Calculated properties

| Compound | Space group | Method | Remark | E_g^dir − E_g (DD-r2SCANH) [eV] |
|---|---|---|---|---|
| ScAl3N4 | Cm | DD-r2SCANH | - | 0.07 |
| Tm3Sb5O12 | I-43m | DD-r2SCANH | 4f levels left out | 0.01 |
| MgHgTe2 | I-42d | DD-r2SCANH with spin-orbit coupling | - | 0.00 |
| InAlSb2 | P-4m2 | DD-r2SCANH with spin-orbit coupling | - | 0.00 |
| BaTi2O5 | C2 | DD-r2SCANH with spin-orbit coupling | - | 0.52 |
| CuSc5S8 | F-43m | DD-r2SCANH with spin-orbit coupling | - | 0.00 |
| Cs2TeO4 | Pnma | DD-r2SCANH with spin-orbit coupling | - | 0.00 |
| Li2InAlTe4 | I-4 | DD-r2SCANH with spin-orbit coupling | - | 0.15 |
| Ba4Zr3O10 | I4/mmm | DD-r2SCANH with spin-orbit coupling | - | 0.16 |
| chalcopyrite CuInTe2 | - | DD-r2SCANH with spin-orbit coupling | - | 0.00 |
| trigonal Tl2MoO4 | - | DD-r2SCANH with spin-orbit coupling | - | 0.21 |
| monoclinic SrBiO3 | - | DD-r2SCANH with spin-orbit coupling | - | 0.80 |